| formula | symmetry | case | method | remark | result |
|---|---|---|---|---|---|
| aqueous cleavage of the Si-N bond of Si(NH2)3-N(SiH3)2 (a cluster model of silicon nitride) by water (helped by NH4⁺) | - | associative pathway, 3 additional explicit waters, etchant concentration 1 mol/L | ωB97M-V/SMD//B3LYP-D4 | this method missed its lab check; probably overstates the barrier, as another protonated group would leave first; another path, with a much lower barrier, may be taken instead; ωB97M-V's Si-N barriers are far below those from measured etch rates | ΔE‡_elec(gas) contribution to ΔG‡ (25 °C) 79.8 kJ/mol; solvation contribution to the Gibbs free energy of activation (implicit solvent, 25 °C) 4.8 kJ/mol; zero-point component ΔE_ZPE of the Gibbs activation energy at 25 °C -9.3 kJ/mol; thermal enthalpy term in the activation free energy at 25 °C -4.2 kJ/mol; contribution of the entropy of activation to ΔG‡ at 25 °C (−TΔS‡) 10.1 kJ/mol |
| Ag₂CaGe₂ | I4/mmm | - | HSE06 | not checked against measurements | Fermi surface area (both spin channels included) 19.4 Å⁻²; average carrier speed at the Fermi level 10.4 ×10⁵ m/s; electronic density of states at the Fermi energy, N(EF) 0.242 states/(eV atom) |
| a-Ta₂O₅ with an OH site density of 4.7 sites/nm² | - | MoO2Br2 adsorbed, 1.27 nm² supercell | transition-state theory on rev-vdW-DF2//r2SCAN+rVV10 | not checked against measurements; includes a surface proton's move; one patch of a glass that a learned potential made; the slab has a lower form | Arrhenius activation energy of molecular desorption at 250 °C 1.25 eV; log10 of the molecular desorption rate constant in s⁻¹ at 150 °C 3.6; log10 of the molecular desorption rate constant in s⁻¹ at 250 °C 6.5; log10 of the molecular desorption rate constant in s⁻¹ at 350 °C 8.4; log10 of the molecular desorption rate constant in s⁻¹ at 450 °C 9.8 |
| uncovered (111) face of rhodium | - | surface Rh atom (bonded to 9 Rh, and to Mo of the adsorbate; 0.1 Å above the adsorbate-free surface's top heavy atom; one of 3 alike) beside the adsorbed product of the step MoO2Cl* → MoO2* + Cl* (earlier: MoO2Cl2 dissociates at its bond to Cl), coverage 1.01 × 10¹⁴ cm⁻² | PBEsol ΔSCF on r2SCAN+rVV10 geometries | its lab check passed, but had no case like this; the product may have lower forms | Fermi-referenced Rh 3d5/2 XPS binding energy calibrated to a single measured peak 307.05 eV; Rh 3d5/2 CLS relative to the substrate component -0.17 eV |